First-principles data

| Crystal | Symmetry | Case | Theory | Result |
|---|---|---|---|---|
| Ba₃HfZrTiO₉ | P3m1 | +2% biaxial strain in the (0001) plane | PET-OMat-S+D3(BJ) (machine-learned potential) | volume 14.5 Å³ per atom |
| Zr₈Pt₂AgAu | I4/mmm | - | DFT-r2SCAN | lattice constant a 4.720 Å; lattice constant c 22.21 Å; density 9.565 g/cm³; mean distance to the nearest neighbour 2.942 Å; shortest distance from Au to its first shell of neighbours 3.000 Å; longest distance from Au to its first shell of neighbours 3.337 Å |
| Au₃Ag₂In | P6̄m2 | +2.25% shear strain between [11-20] and [0001] | HSE12s | calculated band gap 0.00 eV |
| HfZrTa₂Ge₂ | I4mm | +1% uniaxial strain along [110], other dimensions held | DFT-r2SCAN | mean distance to the nearest neighbour 2.771 Å; shortest distance from Ge to its first shell of neighbours 2.781 Å; longest distance from Ge to its first shell of neighbours 2.827 Å |
| TaRuCoAl | P4mm | - | DFT-PBEsol | elastic constant C13 147.1 GPa; elastic constant C33 394.6 GPa; elastic constant C44 89.06 GPa; Drude plasma energy (mean over directions) 3.682 eV; Drude plasma energy (in the basal plane) 4.282 eV; resistivity times mean free path, ρλ (mean over directions) 13.65 10⁻¹⁶ Ω m² |
| CsAuCaTe₂ | Cmme | - | optB88-vdW | electron effective mass 0.63 electron masses |
| LaAuGe | P-6m2 | - | LDA (VWN) | density of states within about 0.2 eV of the Fermi level 0.702 states/eV per atom; mean Fermi velocity 3.101 10⁵ m/s |
| Pb₃CdSnS₅ | R3m | +0.5% uniaxial strain along [0001] | DFT-HSE06 | mean transverse strain -0.163 % |